DFT results

Within r2SCAN meta-GGA, WIr8Tl (space group Cmmm) is found to have a magnetic moment of 0.00 μB/atom. Within r2SCAN meta-GGA, YScN2 (space group Fd-3m) is found to have a magnetic moment of 0.00 μB/atom. Within r2SCAN+rVV10, W2Tc2O13 (space group P-1) is found to have a magnetic moment of 0.00 μB/atom. Within r2SCAN+rVV10, Nb2SeS5 (space group P-1) is found to have a magnetic moment of 0.00 μB/atom. Hf5Ru3 (space group P4/mmm) was studied in r2SCAN meta-GGA, where its magnetic moment equals 0.00 μB/atom. Within r2SCAN meta-GGA, Cs2InGaF6 (space group R3) is found to have a magnetic moment of 0.00 μB/atom. Within r2SCAN meta-GGA, Ba2CoNbO6 (space group I4/mmm) (remark: the magnetic order is undecided) is found to have a magnetic moment of 0.40 μB/atom. CaAgZnAs2 (space group P3m1) was studied in r2SCAN meta-GGA, where its magnetic moment equals 0.00 μB/atom. Within r2SCAN+rVV10, KSrMg2Sn2 (space group P4/nmm) is found to have a magnetic moment of 0.00 μB/atom. Within r2SCAN+rVV10, Sr2Bi2O5 (space group Pnma) is found to have a magnetic moment of 0.00 μB/atom. Bi2O3 (bismuth(III) oxide) (space group P1) was studied in r2SCAN meta-GGA, where its magnetic moment equals 0.00 μB/atom. Cd5Be2O7 (space group C2) was studied in r2SCAN meta-GGA, where its magnetic moment equals 0.00 μB/atom. HfPbB (space group P-3m1) was studied in revTPSS, where its magnetic moment equals 0.00 μB/atom. LaSc19Hf4N24 (space group I4/mmm) was studied in r2SCAN meta-GGA, where its magnetic moment equals 0.00 μB/atom. Within r2SCAN+rVV10, Li4Ca3Ge2N6 (space group C2/m) is found to have a magnetic moment of 0.00 μB/atom. Within r2SCAN meta-GGA, La4N3F (space group R-3m) is found to have a magnetic moment of 0.00 μB/atom.